Computed values

C1 In2 O1 Y6 (Fm-3m), neutral V_{Y}, cell size N_atoms = 30; vdW-DF2; average DOS within approximately ±0.4 eV of the Fermi level 0.403 states/eV per atom
ordered Zr0.5Ti0.5Ag4 (C2/m); LDA (VWN); average DOS within approximately ±0.4 eV of the Fermi level 0.513 states/eV per atom
Hf5Te4 (hafnium telluride) (I4/m), I_{Te}, 1 of 12 replaced; r2SCAN+D3(BJ)-ATM; average DOS within approximately ±0.4 eV of the Fermi level 0.515 states/eV per atom
C8 Mn1 Mo11 N8 Ru4 (P3m1); SCAN+rVV10; average DOS within approximately ±0.4 eV of the Fermi level 0.525 states/eV per atom